Computed values

## Ru2IrCo (space group #139), (100) surface plane, 7.4 Å film
DFT-LDA results
work function φ: 5.15 eV

## Hf2S2TeSe (space group P-1)
PBE+D3(BJ) results
remark: doubtful: it relaxed to a cell whose proportions differ from the given one's by over 8%
mixing enthalpy with respect to C2/m HfSSe and C2/m HfSTe: 5.458 meV atom⁻¹

## RuIr2 (space group #164), (0001) surface plane, 20.1 Å film
PET-OMat-S (machine-learned potential) results
surface energy σ: 2.01 J/m²

## FeOCl-type TiNBr
GGA-PBEsol results
calculated energy gap: 0.54 eV